{"compound": "ordered HfS₀.₅SeTe₀.₅", "space_group": "P3m1", "method": "r2SCAN+rVV10", "E_f [eV/atom]": -1.47}
{"compound": "CdSbO2F", "space_group": "P21/m", "system": "+1% biaxial strain in the (100) plane", "method": "HLE17", "calculated band gap [eV]": 3.17}
{"compound": "Ga₃BP₄", "space_group": "Amm2", "method": "r2SCAN", "effective mass of electrons [m0]": 0.36}
{"compound": "Hf₂PtS₅Se", "space_group": "P3m1", "system": "under uniaxial strain of +2% in the [11̄00] direction", "method": "rVV10", "remark": "without LO-TO splitting", "highest Γ-point phonon frequency [cm⁻¹]": 315}
{"compound": "ordered Hf₀.₂₅Zr₀.₇₅B", "space_group": "Cm", "method": "PBEsol", "E_f [eV/atom]": -0.74}
{"compound": "Fr₂AgAsCl₆", "space_group": "Fm3̄m", "method": "r2SCAN", "hole effective mass mh* harmonically averaged over directions [m0]": 0.428}
{"compound": "ordered Mg₀.₂₅Cd₀.₅Hg₀.₂₅Se₀.₂₅Te₀.₇₅", "space_group": "Cm", "method": "r2SCAN", "hole effective mass mh* harmonically averaged over directions [m0]": 0.260, "highest zone-center phonon frequency of the computed cell [cm⁻¹]": 266.6, "alloy formation enthalpy from the Cm parent compounds MgCd₃SeTe₃ and MgHg₃SeTe₃ [meV/atom]": -1.044}
{"compound": "RbBaCO3F", "space_group": "P-6m2", "method": "vdW-DF3-opt2", "remark": "doubtful", "hole effective mass mh* harmonically averaged over directions [m0]": 4.042}
{"compound": "ScCu₂Ga₃", "space_group": "P6/mmm", "method": "r2SCAN+SOC", "V/N [A^3/atom]": 15.3}
{"compound": "Pt₂CuGe", "space_group": "Cmmm", "method": "r2SCAN", "V/N [A^3/atom]": 14.3}
{"compound": "SrAl₂Te₄", "space_group": "P4/nbm", "system": "-2% (110) biaxial strain", "method": "MN15", "calculated minimum direct band gap [eV]": 3.418}
{"compound": "Mg3GeO", "space_group": "Imma", "method": "TPSS", "density of states N(E) averaged over approximately EF ± 0.4 eV [states/eV per atom]": 0.084}
{"compound": "ordered W₀.₂₅Mo₀.₇₅S₂", "space_group": "P6̄m2", "method": "rVV10", "V/N [A^3/atom]": 18.6}
{"compound": "CsRbAuBi", "space_group": "Ama2", "method": "LDA", "E_f [eV/atom]": -0.43}
{"compound": "AgHg₂GaTe₄", "space_group": "I4̄2m", "system": "-1.2% (001) biaxial strain", "method": "r2SCAN", "V/N [A^3/atom]": 32.8}
{"compound": "Sr₄GeTeI₂", "space_group": "P2/m", "system": "under uniaxial strain of +1.5% in the [100] direction", "method": "PBEsol", "remark": "without LO-TO splitting", "highest Γ-point phonon frequency [cm⁻¹]": 160}
{"compound": "Cu₂VTe₃S", "space_group": "Cm", "method": "rVV10", "V/N [A^3/atom]": 26.6}
{"compound": "ordered HfS₀.₆SeTe₀.₄", "space_group": "P3m1", "system": "+4.5% (0001) biaxial strain", "method": "HISS", "calculated minimum direct band gap [eV]": 1.345}
{"compound": "calcium pyrotantalate", "space_group": "C2/m", "method": "r2SCAN", "a-axis length [Å]": 6.708, "length of lattice vector b [Å]": 9.699, "cell parameter along the c axis [Å]": 5.514, "crystallographic density Dx [g/cm3]": 5.220, "mean NN distance [Å]": 1.941, "lattice parameter β (conventional cell) [degrees]": 100.7}
{"compound": "beta-Ti₃Au", "space_group": "Pm3̄n", "method": "HSE06", "remark": "doubtful: it includes the strain energy of another functional's geometry", "E_f [eV/atom]": -0.35}
{"compound": "Al₄N₃P", "space_group": "P3m1", "system": "fixed Ga₄N₃P cell", "method": "LDA", "calculated band gap [eV]": 0.00}
{"compound": "NiAlGe", "space_group": "P4/nmm", "method": "MACE-MPA-0 (machine-learned potential)", "lowest zone-center optical phonon frequency (negative if imaginary) [cm⁻¹]": 114.4}
{"compound": "luzonite-type In₀.₂₅Ga₀.₇₅P", "method": "HSE06", "calculated minimum direct band gap [eV]": 2.060}
{"compound": "CsCl-type LaIn", "space_group": "Pm3̄m", "lab value": "a = 3.985 Å (CsCl type, 298 K)", "method": "r2SCAN", "a-axis length [Å]": 3.957, "crystallographic density Dx [g/cm3]": 6.800, "mean NN distance [Å]": 3.427, "mean La–neighbor distance (8 nearest neighbors) [Å]": 3.427}